With RPBE on rescaled rev-vdW-DF2 geometries, we obtain for outward transport of fluorine atoms at the NiSi2 (111) facet terminated by silicon (F coverage 5.9 nm⁻² (3 per cell), least strongly bound atom, lowest-energy site at depth 2.58–5.16 Å → lowest-energy subsurface site at depth ≤ 2.58 Å, others stay on the surface) (remark: not checked against measurements; a whole plane shifted sideways, so it may depend on the slab's size) an overall barrier (without zero-point energy) of 0.60 eV.

Calculations on inward diffusion of P at the Mo/Si-terminated tetragonal MoSi2(110) surface (1.9 P atoms/nm², from its most stable site on the surface to that 2.15 to 4.3 Å deep) with rev-vdW-DF2 (remark: not checked against measurements; a lower route may have been missed; the saddle leads to a state with a displaced host atom) yield an overall barrier (without zero-point energy) of 6.75 eV, a zero-point correction to the barrier of 0.01 eV and a rate prefactor (300 °C) of 1.8e+12 s⁻¹.

With r2SCAN+rVV10 on rescaled rev-vdW-DF2 geometries, we obtain for O diffusion in Ir toward the stepped (211) surface (adsorbate density 5.5 O nm⁻² (4/cell), subsurface-to-surface path of the weakest-bound atom between its lowest-energy sites, initial depth up to 2.15 Å, remaining adsorbates on the surface) (remark: not checked against measurements; the highest saddle may be that of a move along the surface; the saddle leads to a state with a displaced host atom) an overall barrier (without zero-point energy) of 0.06 eV.

With r2SCAN+rVV10 on rescaled rev-vdW-DF2 geometries, we obtain for outward transport of hydrogen atoms at the Al3Ti (110) facet terminated by aluminum (H coverage 10.0 nm⁻² (7 per cell), least strongly bound atom, lowest-energy site at depth 2.15–5 Å → lowest-energy subsurface site at depth ≤ 2.15 Å, others stay on the surface) (remark: not checked against measurements) an overall barrier (without zero-point energy) of 1.07 eV.